We ran HSE06@PBE on the (100) surface of SnSiO4 (P-421m) (9.1 Å film) and found that its calculated band gap is 3.57 eV.
We ran LDA on a sheet of AlCl3 (C2/m) (4 layers) and found that its calculated band gap is 5.21 eV.